DFT results

Within r2SCAN meta-GGA, Co3Ni (Pm-3m, cubic) is found to have a largest atomic moment of 2.00 μB, a magnetisation of 1.71 T, a size of the spin polarisation at Fermi level of 66 % and a lead of parallel spins over the best other order of 172 meV per magnetic atom.